Calculated properties

formula; symmetry; system; method; remark; result
InGaZnO4; P2/m, #10; complex formed by Zn-site Al and a Zn vacancy, Ga and Zn ordered in rows, charge 0, spin 1/2, about C1 symmetry, nucleus: Zn with 4 O at 1.97 to 2.00 Å, 2.0 Å from the atom with the most spin; DD-PBE0 on HSE06 geometries; this charge is never the stable one; "quadrupole coupling eQVzz/h of ⁶⁷Zn 10.3 MHz; net spin on the atom (in its Voronoi cell) 0.001 electrons"
amorphous SiO2 with 4.1 OH per nm²; -; "reaction O-[C4H12NSi]* + MoO2Br2 → O-MoOBr2(O[C4H12NSi])* at a full inhibitor layer of bis(dimethylamino)dimethylsilane (bound by SiMe2(NMe2)2 + H* → SiC4H12N* + C2H7N; 2.1 per nm²), less one molecule per cell,, 1.45 nm² cell"; r2SCAN+rVV10; "an unconfirmed saddle; one patch of a glass that a learned potential made; the reference layer relaxed to a lower form; the slab has a lower form"; "reacting Si-O distance at the transition state (shorter of two) 1.87 Å; reacting Si-O distance at the transition state (longer of two) 1.94 Å; reacting Mo-O distance at the transition state 2.20 Å"
dissociation of ReOF⁻ into ReO⁻ and F in the gas phase; -; -; ωB97M-V//ωB97X-D3(BJ); not checked against measurements; dissociation energy at 0 K 6.51 eV
F interstitial in amorphous In-Ga-Zn-O (In:Ga:Zn = 2:2:1); -; at a site where it rests at charge -1 as a fluoride ion, with F bonded to In at 2.18 Å, Ga at 2.22 Å, In at 2.46 Å, Fermi level at the conduction band minimum, against ½F2; DD-PBE0; "a learned potential made the glass; not checked against measurements; one site in one model"; formation energy (charge -1) -3.66 eV
intermediate in the gas-phase ligand metathesis MoF6 + Al(CH3)2Cl → MoClF5 + Al(CH3)2F; -; singlet, with both the old and the new bonds; ωB97M-V//ωB97X-D3(BJ); not checked against measurements; enthalpy at 298 K relative to the separated reactants -36.6 kJ/mol
4H-SiC(0001) with H on all other sites; -; reaction SiH2Cl2(g) → SiHCl2* + H* (dissociative adsorption) at two neighbouring top atoms (bare Si and bare Si), 0.98 nm² cell; ωB97M-V//r2SCAN+rVV10; "not checked against measurements; its electronic state is in doubt"; reaction energy (from the separated reactants to the product) -3.28 eV
aqueous Ge-H bond breaking on germanium (GeH2(GeH3)-H cluster) with HF as the etching species; -; 3 further explicit waters, etchant at 1 mol/L, direct path with no adduct; ωB97M-V/SMD//B3LYP-D4; this method missed its lab check; "Gibbs energy of the reactant complex relative to the separated reactants (25 °C) 29.1 kJ/mol; Gibbs energy of the transition state relative to the separated reactants (Ge-F forms, Ge-H breaks and 4 H transfers, 25 °C) 145.2 kJ/mol; Gibbs energy of the product complex relative to the separated reactants (25 °C) 13.0 kJ/mol"
Al; -; Ta at a substitutional site; DFT-r2SCAN; the same calculation in PBEsol missed its lab check; "relaxation volume 1.6 Å³; slope of the formation energy with tensile biaxial strain in the (111) plane -11 meV/%; slope of the formation energy with tensile strain under uniaxial stress along [100] -3 meV/%"
F_O in amorphous In-Ga-Zn-O (In:Ga:Zn = 5:1:6); -; charge -1, as a fluoride ion, with two electrons trapped near it, with F bonded to Zn at 2.07 Å, Zn at 2.21 Å, In at 2.27 Å; DFT-r2SCAN; "a learned potential made the glass; in a larger cell the conduction band may take its electrons"; "highest harmonic wavenumber of the defect's atoms, with the host held 361 cm-1; Bader charge of that F -0.82 e"
polar orthorhombic (Pca21) ZrO2 with Mg on 3.12% of the cation sites and compensating vacancies on 1.56% of the O sites; -; (001) film at -3% biaxial strain, one quasi-random Zr31MgO63 cell, single domain, axis 1 the long one and 3 along the polarization as counted from fluorite; DFT-PBEsol; not checked against measurements; "piezoelectric constant e31 -0.11 C/m²; piezoelectric constant e32 -2.08 C/m²; piezoelectric constant e15 0.06 C/m²; piezoelectric constant e24 0.98 C/m²"
NbSi2; P6222, #180; unsupported nanowire of diameter 0.65 nm with its axis along [0001], made, 15 atoms per repeat, as Nb5Si10, 300 K, current along the wire; PBEsol on rescaled r2SCAN geometries; "not checked against measurements; partly reconstructed from the ideal cut"; "ballistic conductance 2.87 G₀; ballistic conductance per cross-sectional area 0.673 ×10¹⁵ S/m²; ratio to the bulk's ballistic conductance per area 1.91; ratio to the bulk's conductivity (at the same constant relaxation time) 1.51"
gaseous bis(1-dimethylamino-2-methyl-2-propoxo)germanium (Ge(dmamp)2); -; "C atom (bonded to O and 3 C; C-O 1.41 Å, C-C 1.53 to 1.54 Å), isolated molecule"; PBEsol ΔSCF on r2SCAN+rVV10 geometries; -; "core-level C 1s binding energy (from the vacuum level, calibrated to one measured line) 291.42 eV; core-level C 1s binding-energy shift (relative to C bonded to 4 H in gaseous CH4) 0.58 eV"
CH3N(CH)CH2 on Ir(111); -; -; rev-vdW-DF2; -; "shortest bond from adsorbate C to surface Ir 2.04 Å; shortest bond from adsorbate N to surface Ir 2.11 Å; longest C-N bond length within the adsorbate 1.50 Å"
amorphous oxide with a metal composition of In:Ga:Zn = 1:3:6; -; "Zn atom (bonded to 5 O; 2.58 Å from the defect) at an O vacancy (charge 0; the missing O was bonded to 1 Ga and 2 Zn; nearest metals Zn at 1.6 Å, Ga at 1.6 Å, Zn at 2.2 Å, Zn at 2.6 Å and Ga at 3.3 Å)"; HSE06 on r2SCAN geometries; "such values missed their lab check; a learned potential made the glass"; quadrupole coupling C_Q of ⁶⁷Zn 17.9 MHz
pristine monoclinic HfO2(001); -; etch step Cl2(g) → Cl (on 1 Hf and 1 O) + Cl (on 2 Hf) (Cl2 breaking its Cl-Cl bond), 1.06 nm² cell; r2SCAN+rVV10; "not checked against measurements; the surface is metastable, as it has a lower form"; "adsorption energy before reaction (negative if bound) -0.81 eV; reaction energy (from the separated reactants to the product) -1.99 eV"
splitting of chemisorbed SiCl2CH3 into adsorbed SiClCH3 and a chlorine adatom on Si-terminated CoSi2(111); -; -; RPBE//rev-vdW-DF2; -; activation barrier from the adsorbed reactant 0.24 eV
nitrogen-containing SiO2 on the ±(0001) surfaces of 4H-SiC; -; "C atom (bonded to 1 C at 1.67 Å and 3 Si at 1.89 to 1.92 Å; 0.0 Å from the defect's centre; at the interface at the Si face (0001) of 4H-SiC) at a C dangling bond (backed by three Si, a C adatom over a second-layer C) (charge +1; at the interface at the Si face (0001) of 4H-SiC) in a stack"; r2SCAN ΔSCF on HSE06 geometries; "atoms' shifts narrowly missed their lab check; one small model of the interface"; core-level C 1s binding-energy shift (relative to the mean line inside the 4H-SiC without the defect) 2.12 eV
alpha-CaF2; -; complex formed by a F self-interstitial and interstitial H, in its lowest form at each charge; DFT-HSE06; "the supercell may bias an open shell's anisotropy; not checked against measurements"; "slope of the formation energy with tensile biaxial strain in the (001) plane (charge +1, Fermi level at the valence band top, minimum over orientations) -129 meV/%; slope of the formation energy with tensile biaxial strain in the (001) plane (charge +1, Fermi level at the valence band top, maximum over orientations) -119 meV/%; slope of the formation energy with tensile strain under uniaxial stress along [110] (charge +1, Fermi level at the valence band top, minimum over orientations) -69 meV/%; slope of the formation energy with tensile strain under uniaxial stress along [110] (charge +1, Fermi level at the valence band top, maximum over orientations) 3 meV/%"
t-phase Hf0.5Zr0.5O2 (P42/nmc) with 18.8% Lu (cation-site basis) and 4.69% compensating O vacancies (O-site basis); -; stress-free, one quasi-random Hf13Zr13Lu6O61 cell; r2SCAN+rVV10; nearer to cubic than to tetragonal; "effective coordination number of O 3.6; mean bond length of O 2.169 Å"
gaseous RuOCl4; -; name: tetrachlorooxoruthenium; ωB97X-D3(BJ); -; "Ru-O distance 1.591 Å; Ru-Cl distance (center to ligand) 2.234 Å; smallest Cl-Ru-Cl angle 84 degrees; largest Cl-Ru-Cl angle 142 degrees; Cl-Ru-O angle 109 degrees"
gas-phase dissociation IrCp(CO)(NCMe) → IrCp(CO) + MeCN; -; NCMe: acetonitrile; B2GP-PLYP-D3(BJ)//ωB97X-D3(BJ); "not checked against measurements; a ground state's spin is unsure"; bond dissociation energy at 0 K 1.92 eV
cerium-doped Hf0.5Zr0.5O2 in the polar Pca2_1 phase, Ce on 9.38% of cation sites; -; stress-free, one quasi-random Zr15Hf14Ce3O64 cell, lowest unconstrained path found for polarization reversal in 32 formula units; r2SCAN+rVV10; the saddle is unconfirmed; "volume per cation site (at the transition state) 34.24 Å³; theoretical band gap (at the transition state) 2.48 eV"
single In atom on freestanding 1H-MoSe2 monolayer with an Se divacancy formed by removing the top and bottom Se atoms of one column; -; -; RPBE on r2SCAN+rVV10 geometries; "the same calculation in r2SCAN+rVV10 missed its lab check; the top is a crossing of two electronic states"; "energy relative to the free atom (at the transition state for passing through) 1.25 eV; energy relative to an adatom on the pristine sheet (at the transition state for passing through) 1.73 eV"
near-interface Ge dangling bond with two Si and one Ge back-bonds at SiO2 on strain-relaxed Si0.75Ge0.25(001); -; 1.4 Å into the Si0.75Ge0.25 from interface 1, total charge 0, reaction: Ge• + H2 → Ge-H + H; LC-ωPBE; "one path at one site in one model; the released atom ends up bonded, not free; an end point may not be fully relaxed; the same calculation in HSE06 missed its lab check"; "energy of the transition state relative to the neutral dangling bond alone and H2 in the gas 1.55 eV; energy of the final state relative to the neutral dangling bond alone and H2 in the gas 0.65 eV; reaction energy from separated reactants to separated products 1.31 eV"